BEEF-vdW gives orthorhombic Cu2AgPS4 in Pmn21 (+1.6% strain applied along the [010] axis) an energy difference ΔE with respect to the unstrained lattice of 0.916 meV per atom and a stress along the uniaxial loading direction (positive for tension) of 0.995 GPa.

HSE06 gives tetragonal TiSi4C5 in I-4m2 a theoretical smallest direct gap of 1.866 eV.

HSE06 predicts that cubic RhLaTe in F-43m has a theoretical smallest direct gap of 1.540 eV and a hole eff. mass (directional harmonic avg.) of 0.219 m_e.

r2SCAN gives monoclinic sodium ozonide in P21 (remark: without LO-TO splitting) a highest phonon wavenumber at q = 0 (without LO–TO splitting) of 1083 cm^-1.

PBEsol gives In2Ga2SbAs3 in P4mm an average volume per atom of 22.0 A^3/atom.

SevenNet-0+D3(BJ) (machine-learned potential) gives Bi3SbS3Te3 in Pm (-2.4% uniaxial strain along [010], other dimensions held) (remark: without LO-TO splitting) a highest phonon wavenumber at q = 0 (without LO–TO splitting) of 219 cm^-1.

PBEsol predicts that PbWF6 in Fm-3m has an average volume per atom of 21.4 A^3/atom.

r²SCAN+rVV10 predicts that trigonal Mo2NbHfN4 in P3m1 (remark: doubtful: the average over energy may be far from the value at the Fermi level itself, and can even change the other way) has a near-Fermi-level density of states (DOS, window half-width ≈ 0.2 eV) of 0.504 states/eV per atom.

PBEsol predicts that orthorhombic GaAlPdRu in Pmmm (remark: without LO-TO splitting) has a highest phonon wavenumber at q = 0 (without LO–TO splitting) of 306 cm^-1.

LDA predicts that B19 RhMo (+1.5% [100]/[001] shear strain) has a near-Fermi-level density of states (DOS, window half-width ≈ 0.2 eV) of 0.769 states/eV per atom, a mean Fermi speed of 4.999 10⁵ m/s, an energy difference ΔE with respect to the unstrained lattice of 1.420 meV per atom and a shearing stress (τ) of 2.165 GPa.

HSE06 gives rhombohedral ordered Sc0.25In0.25Al0.5N in R-3m (5 GPa) a theoretical smallest direct gap of 3.626 eV.

HSE06 predicts that cubic AlSc3 in Pm-3m has an average volume per atom of 22.0 A^3/atom.

CAM-B3LYP predicts that trigonal MgZn2BaSi2O8 in P-3 has a theoretical smallest direct gap of 8.960 eV, a Hill-averaged shear modulus G_H of 68.54 GPa, a Young's modulus E in the Hill approximation of 173.9 GPa, a c11 of 255.3 GPa, a c12 of 102.4 GPa and a c13 of 58.87 GPa.

PET-OMAD-S (machine-learned potential) predicts that rhombohedral Sc2SiS in R-3m has a lowest zone-center optical phonon frequency (negative if imaginary) of 199.6 cm^-1.

mBJ predicts that orthorhombic Mg3SrS4 in Cmmm has a theoretical smallest direct gap of 3.670 eV.

HSE06 gives tetragonal Rh4MnTa3 in I4/mmm a near-Fermi-level density of states (DOS, window half-width ≈ 0.2 eV) of 0.539 states/eV per atom, a spin polarization around the Fermi energy of -4.18 % and a maximum atom-resolved spin moment of 4.262 μ_B.